Simulation summary

crystal, space group, system, functional, remark, result
low-density amorphous InGaZnO4 (4.75 g/cm³), -, "Ga atom (bonded to 4 O; 3.95 Å from the defect) at an O vacancy holding two H (charge +2; as one H on metal and a hydroxyl; the missing O was bonded to 1 Ga and 2 Zn; nearest metals Ga at 1.8 Å, Zn at 2.5 Å, Zn at 2.8 Å, In at 3.1 Å and Ga at 3.7 Å)", LAK on r2SCAN geometries, such values missed their lab check; a learned potential made the glass, quadrupole coupling C_Q of ⁷¹Ga -16.3 MHz
antiparallel bilayer SnSe2 sliding from AbC AcB to AbC BaC stacking, -, "at -4% biaxial strain, sites lettered from the bottom, anions in capitals", LDA, the same calculation in r2SCAN+rVV10 missed its lab check, width of a shear domain wall (Frenkel-Kontorova model) 3.34 nm
substitutional Si atom in the top layer of Cu(110), -, -, RPBE on rescaled rev-vdW-DF2 geometries, the same calculation in rev-vdW-DF2 missed its lab check on pure metals, "substitution energy (Si taken from solid Si, Cu returned to solid Cu) -0.42 eV; segregation energy (from the like site 3.7 Å deep, negative if this site is favored) -0.24 eV"
BP, "F-43m, no. 216", "1/2[1-10](111) slip, in the glide set", LDA on r2SCAN geometries, not checked against measurements, unstable stacking fault energy (relaxed only along the normal) 7288 mJ/m²